We ran DFT-HSE06 on chlorine replacing carbon neighboring a carbon vacancy defect in 4H-SiC in P6_3mc (4H polytype, charge +2, spin 1/2, on the quasi-cubic site of C and the quasi-cubic site of C, about C1 symmetry, nucleus: Si with 3 C at 1.87 to 1.90 Å and 1 Si at 2.65 Å, with the most spin) (remark: the isotropic part lacks core polarization) and found that its ²⁹Si HFC Axx (principal value of smallest magnitude) is -213 MHz, its ²⁹Si principal hyperfine coupling constant (intermediate in magnitude) is -215 MHz and its ²⁹Si A-tensor eigenvalue of greatest magnitude is -312 MHz.
When interstitial N in wurtzite AlN in P63mc (charge +3, atom: Al with 3 N at 1.81 Å, 2.4 Å from the defect) is calculated with PBEsol ΔSCF on r²SCAN geometries (remark: such values missed their lab check, which had only other elements), the Al 2p BE shift vs. pristine crystal is 2.10 eV.
When a vacancy of O in InGaZnO4 in P2/m (with its cations ordered, on the O site with 1 Ga + 3 In neighbours at a mean 2.15 Å, net spin 0 μB at charge +2 and 1 μB at charge +1, in a metastable form at charge +1) is calculated with DFT-HSE06 (remark: one charge is never the lowest (negative U); such energies were too low in their lab check), the Franck-Condon photoionization energy for electron release from charge +1 is 1.13 eV and the vertical transition energy for radiative hole capture, initial charge state +1 is 1.89 eV.
We ran PBE0-D3(BJ)//ωB97X-D3(BJ) on the gas-phase abstraction Ru(cymene)(tmm) + H → Ru(cyclo[C(CH(CH3)2)CHCHC(CH2)CHCH])(tmm) + H2 (cymene: p-cymene, tmm: trimethylenemethane) (remark: the same calculation in ωB97M-V missed its lab check on activation energies) and found that its 298 K activation enthalpy for the doublet channel measured from the separated-reactant asymptote is 10.2 kJ mol⁻¹.
When H atoms dispersed at random in the lattice interstices of Rh in Fm-3m (5.8 per 100 lattice sites) is calculated with r²SCAN on PBEsol geometries, the Fermi-level DOS per atom is 1.1 states/(eV atom).
We ran B2GP-PLYP-D3(BJ)//ωB97X-D3(BJ) on the reaction Ru(CO)4(NH3)(g) + e⁻ → Ru(CO)4⁻(g) + NH3⁺(g) + e⁻ (remark: not checked against measurements) and found that its thermodynamic threshold (T = 0 K) is 9.01 eV.
We ran RPBE-D3//r²SCAN+rVV10 on Zr(NMe2)4 adsorbed on hydroxylated monoclinic HfO2(-111), with 2.3 terminal OH and 2.3 bridging OH per nm² (coverage 0.76 per nm², reacted: split into ZrC6H18N3 (on Hf and O) and C2H7N (with H from the surface, unbound), 1 Zr-N bond opened) (remark: not checked against measurements; other products may be lower) and found that its E_ads for reactive adsorption from the gas phase (negative if exothermic) is -3.46 eV.
We ran rev-vdW-DF2 on dissociation of adsorbed Mo(OH) into MoO* and H* on Si-terminated t-MoSi2(112) (tetragonal) and found that its oxygen-hydrogen distance in the activated complex (bond being broken) is 1.39 Å, its absolute value of the transition-state imaginary frequency, frozen slab is 1427 cm^-1, its Q_ads^TS (Bader, net) is 0.06 e and its zero-point energy correction to the forward activation energy is -0.12 eV.
When a carbon-vacancy complex in Si (net spin 0 μB at charge 0 and 1 μB at charge -1) is calculated with DFT-HSE06 (remark: the spin is unsure; may be a broken-symmetry spin state; such energies were too low in their lab check), the Eem^vert (e⁻ capture, initial q = 0) is 0.42 eV, the Franck-Condon photoionization energy for electron release from charge -1 is 0.65 eV, the vertical transition energy for radiative hole capture, initial charge state -1 is 0.50 eV and the vertical hole photoionization energy of the defect in charge state 0 is 0.72 eV.
We ran B3LYP-D4/C-PCM with 12 explicit outer waters on [Ru(NH3)3(OH)(H2O)2]²⁺ dissolved in water (octahedral, doublet) and found that its ⟨r(Ru–NH₃)⟩ is 2.115 Å, its average Ru–O(hydroxide) bond length is 1.976 Å, its average ruthenium–water bond length is 2.086 Å, its number of solute–H···OH₂ hydrogen bonds to the outer waters is 9 and its nHB accepted from outer-shell waters is 3.
When Hf-alloyed CaTiO3 perovskite with 2 Hf on the Ti sublattice per 8 formula units (one quasi-random cell, stress-free, space group P21, pseudocubic axes a ≤ b ≤ c) is calculated with DFT (LDA) (remark: the same calculation in r2SCAN+rVV10 missed its lab check), the a-axis soft-mode frequency is 73 cm^-1, the soft-mode frequency along the b axis is 117 cm^-1, the soft-mode frequency ωs in the c direction is 96 cm^-1, the soft-mode fraction of the ionic dielectric tensor component ε_ion,aa is 0.74, the soft-mode fraction of the ionic dielectric tensor component ε_ion,bb is 0.15 and the soft-mode fraction of the ionic dielectric constant along c is 0.33.
We ran HSE06 + Boltzmann transport with a constant mean free path on C15 Au2Bi (r2SCAN structure) (remark: not checked against measurements) and found that its orbital MR (B ⊥ I, Bλ = 100 T nm, three-axis average) is 2.5 %, its orbital MR (B ⊥ I, Bλ = 1000 T nm, three-axis average) is 68 %, its longitudinal orbital MR ratio [ρ(B) − ρ(0)]/ρ(0) at Bℓ = 100 T nm, three-axis mean is 1.1 % and its longitudinal orbital MR ratio [ρ(B) − ρ(0)]/ρ(0) at Bℓ = 1000 T nm, three-axis mean is 11 %.